When PdIn (Pm-3m) is calculated with PBEsol, the elastic constant C44 is 56.92 GPa, the Poisson's ratio (Hill average) is 0.387, the longitudinal speed of sound in a polycrystal is 4.116 km/s, the transverse speed of sound in a polycrystal is 1.766 km/s and the elastic Debye temperature is 230.5 K.
When rhombohedral Hg2Cd3SSe4 (R3m) is calculated with Stillinger-Weber (force field), the elastic constant C44 is 24.08 GPa, the Poisson's ratio (Hill average) is 0.287, the longitudinal speed of sound in a polycrystal is 3.693 km/s, the transverse speed of sound in a polycrystal is 2.019 km/s and the elastic Debye temperature is 222.7 K.
We ran PET-OMAD-S (machine-learned potential) on WPt5 (P-62m) and found that its elastic constant C44 is 58.10 GPa, its Poisson's ratio (Hill average) is 0.376, its longitudinal speed of sound in a polycrystal is 4.195 km/s, its transverse speed of sound in a polycrystal is 1.871 km/s and its elastic Debye temperature is 255.0 K.
When Ir4HgAl3 (P4/mmm) is calculated with MACE-MPA-0 (machine-learned potential) (remark: doubtful: it relaxed to a cell whose proportions differ from the given one's by over 8%), the elastic constant C44 is 94.04 GPa, the Poisson's ratio (Hill average) is 0.347, the longitudinal speed of sound in a polycrystal is 4.920 km/s, the transverse speed of sound in a polycrystal is 2.379 km/s and the elastic Debye temperature is 324.6 K.
We ran PET-OMat-S (machine-learned potential) on trigonal Pd2Ni intermetallic (P-3m1) and found that its elastic constant C44 is 58.26 GPa, its Poisson's ratio (Hill average) is 0.344, its longitudinal speed of sound in a polycrystal is 4.804 km/s, its transverse speed of sound in a polycrystal is 2.340 km/s and its elastic Debye temperature is 325.0 K.
We ran MACE-MPA-0 (machine-learned potential) on rhombohedral Sc4PdAg2Ga intermetallic (R-3m) and found that its elastic constant C44 is 30.10 GPa, its Poisson's ratio (Hill average) is 0.303, its longitudinal speed of sound in a polycrystal is 4.397 km/s, its transverse speed of sound in a polycrystal is 2.338 km/s and its elastic Debye temperature is 288.8 K.
We ran MACE-MPA-0 (machine-learned potential) on rhombohedral Ti6Fe7 intermetallic (R-3m) and found that its elastic constant C44 is 40.03 GPa, its Poisson's ratio (Hill average) is 0.344, its longitudinal speed of sound in a polycrystal is 5.613 km/s, its transverse speed of sound in a polycrystal is 2.737 km/s and its elastic Debye temperature is 384.3 K.
When FeNi3Pt4 (I4/mmm) is calculated with EAM (force field), the elastic constant C44 is 88.03 GPa, the Poisson's ratio (Hill average) is 0.381, the longitudinal speed of sound in a polycrystal is 4.152 km/s, the transverse speed of sound in a polycrystal is 1.822 km/s and the elastic Debye temperature is 262.8 K.
We ran PET-OMat-S (machine-learned potential) on tetragonal CdCuAgSiSe4 (I-4) and found that its elastic constant C44 is 25.95 GPa, its Poisson's ratio (Hill average) is 0.337, its longitudinal speed of sound in a polycrystal is 3.906 km/s, its transverse speed of sound in a polycrystal is 1.936 km/s and its elastic Debye temperature is 222.3 K.
When Fe4CoAl5 (P4/mmm) is calculated with MACE-MPA-0 (machine-learned potential), the elastic constant C44 is 144.0 GPa, the Poisson's ratio (Hill average) is 0.232, the longitudinal speed of sound in a polycrystal is 6.977 km/s, the transverse speed of sound in a polycrystal is 4.124 km/s and the elastic Debye temperature is 600.6 K.
When trigonal Nb5W4 intermetallic (P-3m1) is calculated with PET-OMat-S (machine-learned potential), the elastic constant C44 is 62.72 GPa, the Poisson's ratio (Hill average) is 0.390, the longitudinal speed of sound in a polycrystal is 4.730 km/s, the transverse speed of sound in a polycrystal is 2.012 km/s and the elastic Debye temperature is 262.1 K.
When tetragonal Ru3CoNi4 intermetallic (P4/mmm) is calculated with PET-OMat-S (machine-learned potential), the elastic constant C44 is 156.4 GPa, the Poisson's ratio (Hill average) is 0.299, the longitudinal speed of sound in a polycrystal is 5.926 km/s, the transverse speed of sound in a polycrystal is 3.175 km/s and the elastic Debye temperature is 461.1 K.
We ran PET-OMat-S (machine-learned potential) on trigonal Nb3WAl2C2 (niobium tungsten aluminum carbide) (P3m1) and found that its elastic constant C44 is 122.8 GPa, its Poisson's ratio (Hill average) is 0.256, its longitudinal speed of sound in a polycrystal is 6.286 km/s, its transverse speed of sound in a polycrystal is 3.598 km/s and its elastic Debye temperature is 488.3 K.
We ran HSE06 on trigonal TlSrO6I (P312) and found that its elastic constant C44 is 33.88 GPa, its Poisson's ratio (Hill average) is 0.311, its longitudinal speed of sound in a polycrystal is 4.639 km/s, its transverse speed of sound in a polycrystal is 2.431 km/s and its elastic Debye temperature is 326.2 K.
We ran MACE-MPA-0 (machine-learned potential) on PdAu8 (I4/mmm) and found that its elastic constant C44 is 34.65 GPa, its Poisson's ratio (Hill average) is 0.414, its longitudinal speed of sound in a polycrystal is 3.138 km/s, its transverse speed of sound in a polycrystal is 1.203 km/s and its elastic Debye temperature is 155.8 K.
When trigonal Nb5Mo intermetallic (P-3m1) is calculated with MACE-MPA-0 (machine-learned potential), the elastic constant C44 is 66.51 GPa, the Poisson's ratio (Hill average) is 0.418, the longitudinal speed of sound in a polycrystal is 5.261 km/s, the transverse speed of sound in a polycrystal is 1.970 km/s and the elastic Debye temperature is 255.4 K.